First-principles data

| compound | symmetry | theory | result |
|---|---|---|---|
| LaTiSn | P4/nmm | r2SCAN | average La Bader charge 1.19 e; average Ti Bader charge 0.83 e; average Sn Bader charge -2.02 e |
| Ti<sub>8</sub>TaNb<sub>6</sub> | R-3, no. 148 | r2SCAN | average Ti Bader charge 0.61 e; average Ta Bader charge -1.24 e; average Nb Bader charge -0.61 e |
| MgFeGe<sub>4</sub> | I4/mcm, no. 140 | r2SCAN | average Mg Bader charge 1.61 e; average Fe Bader charge -0.25 e; average Ge Bader charge -0.34 e |
| Pd<sub>7</sub>Cu<sub>4</sub>Zn | P-3m1, no. 164 | r2SCAN | average Pd Bader charge -0.22 e; average Cu Bader charge 0.24 e; average Zn Bader charge 0.54 e |